First-principles data

We ran ωB97M-V/SMD//B3LYP-D4 with 12 explicit outer waters on [Al(C₆H₄NO₂)(H₂O)₄]2+ (solvent: water) (octahedral, singlet, ligand bound by 1 carboxyl O and 1 ring N; ligand, in any protonation state: picolinate) and found that its total charge on the outer waters from IAO population analysis is 0.63 e.

When [Hg(NO₃)(H₂O)₅]⁺ dissolved in water (octahedral, singlet, ligand bound by 1 O; ligand, in any protonation state: nitrate) is calculated with ωB97M-V/SMD//B3LYP-D4 with 12 explicit outer waters, the total charge on the outer waters from IAO population analysis is 0.41 e.

We ran ωB97M-V/SMD//B3LYP-D4 with 12 explicit outer waters on aqueous [Ga(C7H3NO4)(H2O)3]⁺ (octahedral, singlet, ligand bound by 2 carboxyl O and 1 ring N; ligand, in any protonation state: dipicolinate) and found that its total charge on the outer waters from IAO population analysis is 0.32 e.

When aqueous [ScF2(H2O)4]⁺ (octahedral, singlet) is calculated with ωB97M-V/SMD//B3LYP-D4 with 12 explicit outer waters, the total charge on the outer waters from IAO population analysis is 0.49 e.

We ran ωB97M-V/SMD//B3LYP-D4 with 12 explicit outer waters on aqueous-phase [Pd(NO₃)(OH)(H₂O)₂] (square planar, singlet, ligand bound by 1 O; ligand, in any protonation state: nitrate) and found that its total charge on the outer waters from IAO population analysis is 0.12 e.

We ran ωB97M-V/SMD//B3LYP-D4 with 12 explicit outer waters on aqueous [Ni(C2H3N3)2(H2O)4]²⁺ (octahedral, triplet, ligand bound by 2 ring N, protonated at ring N ×2; ligand, in any protonation state: 1,2,4-triazole) and found that its total charge on the outer waters from IAO population analysis is 0.49 e.

We ran ωB97M-V/SMD//B3LYP-D4 with 12 explicit outer waters on aqueous [Co(NO3)(OH)(H2O)4] (octahedral, quartet, ligand bound by 1 O; ligand, in any protonation state: nitrate) and found that its total charge on the outer waters from IAO population analysis is -0.04 e.

We ran ωB97M-V/SMD//B3LYP-D4 with 12 explicit outer waters on aqueous [Ni(C3H6NO3)(H2O)4]⁺ (octahedral, triplet, ligand bound by 1 amine N and 1 carboxyl O, protonated at alcohol O; ligand, in any protonation state: L-serinate) and found that its total charge on the outer waters from IAO population analysis is 0.18 e.

When aqueous [Zn(C3H4N2)(OH)(H2O)3]⁺ (trigonal bipyramidal, singlet, ligand bound by 1 ring N, protonated at ring N; ligand, in any protonation state: imidazole) is calculated with ωB97M-V/SMD//B3LYP-D4 with 12 explicit outer waters, the total charge on the outer waters from IAO population analysis is 0.17 e.

We ran ωB97M-V/SMD//B3LYP-D4 with 12 explicit outer waters on aqueous [In(NO3)3(H2O)3] (octahedral, singlet, ligand bound by 3 O; ligand, in any protonation state: nitrate) (remark: a species may have a lower form) and found that its total charge on the outer waters from IAO population analysis is 0.32 e.

When aqueous [CaF(H2O)7]⁺ (dodecahedral, singlet) is calculated with ωB97M-V/SMD//B3LYP-D4 with 12 explicit outer waters, the total charge on the outer waters from IAO population analysis is 0.18 e.

When aqueous [Zn(C3H3O4)(H2O)5]⁺ (octahedral, singlet, ligand bound by 1 carboxyl O, protonated at carboxyl O; ligand, in any protonation state: malonate) is calculated with ωB97M-V/SMD//B3LYP-D4 with 12 explicit outer waters, the total charge on the outer waters from IAO population analysis is 0.21 e.

When the Fe(C₂O₄)₃³⁻ ion in water solution (octahedral, sextet, ligand bound by 6 carboxyl O; ligand, in any protonation state: oxalate) is calculated with ωB97M-V/SMD//B3LYP-D4 with 12 explicit outer waters, the total charge on the outer waters from IAO population analysis is -0.65 e.

When [Cr(C₅H₇O₂)(H₂O)₄]2+ (solvent: water) (octahedral, quartet, ligand bound by 2 carbonyl O; ligand, in any protonation state: acetylacetonate) is calculated with ωB97M-V/SMD//B3LYP-D4 with 12 explicit outer waters, the total charge on the outer waters from IAO population analysis is 0.62 e.

We ran ωB97M-V/SMD//B3LYP-D4 with 12 explicit outer waters on [Hg(CH₃N₅)(OH)(H₂O)₂]⁺ dissolved in water (seesaw, singlet, ligand bound by 1 ring N, protonated at ring N; ligand, in any protonation state: 5-aminotetrazolate) and found that its total charge on the outer waters from IAO population analysis is 0.20 e.

We ran ωB97M-V/SMD//B3LYP-D4 with 12 explicit outer waters on the monoanion [MoO₂(C₂O₄)(OH)(H₂O)]⁻ in water solution (octahedral, singlet, ligand bound by 2 carboxyl O; ligand, in any protonation state: oxalate) and found that its total charge on the outer waters from IAO population analysis is -0.09 e.

When aqueous [In(S2O3)(H2O)5]⁺ (octahedral, singlet, ligand bound by 1 S; ligand, in any protonation state: thiosulfate) is calculated with ωB97M-V/SMD//B3LYP-D4 with 12 explicit outer waters (remark: a structure keeps a stray imaginary mode), the total charge on the outer waters from IAO population analysis is 0.45 e.

We ran ωB97M-V/SMD//B3LYP-D4 with 12 explicit outer waters on [Ga(H₂PO₂)(H₂O)₅]2+ (solvent: water) (octahedral, singlet, ligand bound by 1 O; ligand, in any protonation state: hypophosphite) and found that its total charge on the outer waters from IAO population analysis is 0.68 e.

We ran ωB97M-V/SMD//B3LYP-D4 with 12 explicit outer waters on the monoanion [B(HO₂)₂(OH)₂]⁻ in water solution (tetrahedral, singlet, ligand bound by 2 O, protonated at O ×2; ligand, in any protonation state: peroxide) and found that its total charge on the outer waters from IAO population analysis is -0.22 e.

When the monoanion [In(C₆H₅O₇)(OH)(H₂O)₂]⁻ in water solution (octahedral, singlet, ligand bound by 1 alcohol OH and 2 carboxyl O, protonated at coordinated alcohol O; ligand, in any protonation state: citrate) is calculated with ωB97M-V/SMD//B3LYP-D4 with 12 explicit outer waters, the total charge on the outer waters from IAO population analysis is -0.23 e.

We ran ωB97M-V/SMD//B3LYP-D4 with 12 explicit outer waters on the monoanion [CrCl₂(OH)₂(H₂O)₂]⁻ in water solution (six-coordinate octahedral, total spin 3/2) and found that its total charge on the outer waters from IAO population analysis is -0.20 e.

When [CoF₂(H₂O)₄]⁺ dissolved in water (oct., spin mult. 1) is calculated with ωB97M-V/SMD//B3LYP-D4 with 12 explicit outer waters, the total charge on the outer waters from IAO population analysis is 0.49 e.

When the monoanion [Ga(C₂O₄)₂(H₂O)₂]⁻ in water solution (octahedral, singlet, ligand bound by 4 carboxyl O; ligand, in any protonation state: oxalate) is calculated with ωB97M-V/SMD//B3LYP-D4 with 12 explicit outer waters, the total charge on the outer waters from IAO population analysis is -0.01 e.

When [Ru(C₇H₆N₂)(OH)(H₂O)₄]2+ (solvent: water) (octahedral, doublet, ligand bound by 1 ring N, protonated at ring N; ligand, in any protonation state: benzimidazole) is calculated with ωB97M-V/SMD//B3LYP-D4 with 12 explicit outer waters, the total charge on the outer waters from IAO population analysis is 0.56 e.

We ran ωB97M-V/SMD//B3LYP-D4 with 12 explicit outer waters on [Ni(NH₃)₅(H₂O)]2+ (solvent: water) (octahedral coordination, spin triplet) and found that its total charge on the outer waters from IAO population analysis is 0.14 e.

We ran ωB97M-V/SMD//B3LYP-D4 with 12 explicit outer waters on the monoanion [AuI₂]⁻ in water solution (geometry: linear, multiplicity: 1) and found that its total charge on the outer waters from IAO population analysis is -0.19 e.

We ran ωB97M-V/SMD//B3LYP-D4 with 12 explicit outer waters on aqueous-phase [Ta(NH₂O)(OH)₄(H₂O)] (pentagonal bipyramidal, singlet, ligand bound by 1 O on N and 1 amine N; ligand, in any protonation state: hydroxylamine) and found that its total charge on the outer waters from IAO population analysis is -0.03 e.

We ran ωB97M-V/SMD//B3LYP-D4 with 12 explicit outer waters on [Pd(NH₃)₃(H₂O)]2+ (solvent: water) (singlet square-planar complex) and found that its total charge on the outer waters from IAO population analysis is 0.33 e.

We ran ωB97M-V/SMD//B3LYP-D4 with 12 explicit outer waters on aqueous [Sb(H3SiO4)(OH)2(H2O)] (seesaw, singlet, ligand bound by 1 O, protonated at O ×3; ligand, in any protonation state: silicate) and found that its total charge on the outer waters from IAO population analysis is 0.00 e.

When [Y(NH₃)(OH)(H₂O)₆]2+ (solvent: water) (eight-coordinate dodecahedral, singlet spin state) is calculated with ωB97M-V/SMD//B3LYP-D4 with 12 explicit outer waters, the total charge on the outer waters from IAO population analysis is 0.38 e.

When [In(NH₃)₂(OH)(H₂O)₃]2+ (solvent: water) (oct., spin mult. 1) is calculated with ωB97M-V/SMD//B3LYP-D4 with 12 explicit outer waters, the total charge on the outer waters from IAO population analysis is 0.37 e.

When [AuBr₂(H₂O)₂]⁺ dissolved in water (singlet square-planar complex) is calculated with ωB97M-V/SMD//B3LYP-D4 with 12 explicit outer waters, the total charge on the outer waters from IAO population analysis is 0.48 e.